MoFe4 in I4/mmm, (101) surface, 8.4 Å film | WC | magnetic moment 1.95 μB per atom
Y2NiF8(110) in C2/m, d_slab = 5.5 Å | r²SCAN | magnetic moment 0.18 μB per atom
LaCrS3(001) in Pnma, d_slab = 19.4 Å | r²SCAN | magnetic moment 0.60 μB per atom
MnCr2TaO8 in Cmmm, (010) surface, 9.6 Å film | LDA (remark: not the ground state) | magnetic moment 0.65 μB per atom